{"formula": "SrMn2NAs", "sg": "Cmcm", "case": "on the lattice of CaMn2NAs", "xc": "SOGGA", "largest spin moment on one atom [μB]": 2.023}
{"formula": "RbCrS2", "sg": "#160", "case": "ε_biax = +2% in the (10-10) plane", "xc": "rVV10+U", "largest spin moment on one atom [μB]": 3.204}